* Li2AgAsS4 (space group I-4), light: 520, lifetime: 1, gap: HSE06, bands: semilocal, shift: -0.45: AMSET (on r²SCAN's bands) (remark: with an input set by hand) electron mobility (μe) of the cell's absorber 13.6 cm² V⁻¹ s⁻¹, hole mobility μp in the solar cell 8.6 cm² V⁻¹ s⁻¹
* ZnTe (space group P6422): AMSET (on r²SCAN's bands) electron mobility (μe) of the cell's absorber 187.4 cm² V⁻¹ s⁻¹, hole mobility μp in the solar cell 119.3 cm² V⁻¹ s⁻¹